DFT results

MnInCl3 (R-3)
functional: r²SCAN
r²SCAN-calculated μ_0M_s: 0.00 T

KCa₃OsO₆ (R3̄c)
functional: r²SCAN
r²SCAN-calculated μ_0M_s: 0.00 T

Ta₂FeB₂ (P4/mbm)
functional: r²SCAN
r²SCAN-calculated μ_0M_s: 0.00 T

chromium oxybromide (CrOBr) (Pmmn)
functional: r²SCAN
r²SCAN-calculated μ_0M_s: 0.64 T